Simulation summary

Mn2SeTe (space group P4mm), sheet, 3 layers; LDA (remark: doubtful); work function 4.16 eV
ordered Ge₀.₅Sn₀.₂₅Si₀.₂₅O₂ (space group P1); LAK; mean electron effective mass 0.52 m_e